DFT results

When In1 Ni3 Pb1 S2 (R-3m) is calculated with r²SCAN, from the Fermi surface, the average plasma frequency is 3.52 eV.